Calculated properties

free pair of neutral molybdenum and palladium atoms, lowest electronic state found, relative to the separate atoms
functional: scalar-relativistic CCSD(T)
remark: not checked against measurements
interaction energy (0.45 Å apart): 3812.6 eV
interaction energy (0.5 Å apart): 2786.8 eV
interaction energy (0.6 Å apart): 1592.7 eV
interaction energy (0.7 Å apart): 940.3 eV
interaction energy (0.8 Å apart): 547.9 eV
interaction energy (0.9 Å apart): 322.1 eV

the reaction CN* → C* + N* on Cu(111)
functional: RPBE//rev-vdW-DF2
remark: not checked against measurements
reaction energy (each species adsorbed separately): 3.64 eV